Computed values

Compound  Symmetry  System  Method  Remark  Result
SrAgSF  P4/nmm  CB electrons  r2SCAN+SOC  -  (S²σ/τ)_max at T = 300 K 2.5 ×10¹⁰ W/(m K² s); (S²σ/τ)_max at T = 600 K 6.7 ×10¹⁰ W/(m K² s); (S²σ/τ)_max at T = 900 K 11 ×10¹⁰ W/(m K² s)
GeSe  R-3m  -  r2SCAN+SOC  The undoped crystal's own electrons and holes change the coefficient by 10 μV/K or more up to 10¹⁹ per cm³ at 300 K, up to 10²⁰ at 600 K and up to 10²⁰ at 900 K, and the second set's often at heavier doping and lower temperature too. Those values, of which some even have their sign reversed, hang on the gap, and on giving electrons and holes the same relaxation time. r2SCAN usually makes a gap too narrow. HSE06 gives these bands a gap of 0.19 eV  undoped electrical conductivity over relaxation time along the a axis at 300 K 1.4 ×10¹⁸ per Ω m s; undoped electrical conductivity over relaxation time along the a axis at 600 K 5.6 ×10¹⁸ per Ω m s; undoped electrical conductivity over relaxation time along the a axis at 900 K 11 ×10¹⁸ per Ω m s; intrinsic c-axis conductivity per unit relaxation time (σc/τ) at T = 300 K 1.2 ×10¹⁸ per Ω m s; intrinsic c-axis conductivity per unit relaxation time (σc/τ) at T = 600 K 4.0 ×10¹⁸ per Ω m s; intrinsic c-axis conductivity per unit relaxation time (σc/τ) at T = 900 K 6.9 ×10¹⁸ per Ω m s